- O vacancy in amorphous In–Sn–O with a cation ratio In:Sn of 5:1, site-averaged value: HSE06 + transition-state theory with r2SCAN prefactors (remark: a learned potential made the glass; not checked against measurements) log10 of the vacancy jump rate in Hz at 100 °C, lowest-barrier jump, charge state +2 3.3, log10 of the vacancy jump rate in Hz at 250 °C, lowest-barrier jump, charge state +2 6.0, log10 of the vacancy jump rate in Hz at 400 °C, lowest-barrier jump, charge state +2 7.5